Calculated properties

AM05 gives HfZr2SiO8 (space group Pmmn, orthorhombic) a hole mass (harmonic mean over directions) of 2.261 m_e.
BEEF-vdW predicts that Cs2BaClI3 (space group Immm, orthorhombic) (remark: doubtful) has a hole mass (harmonic mean over directions) of 2.426 m_e.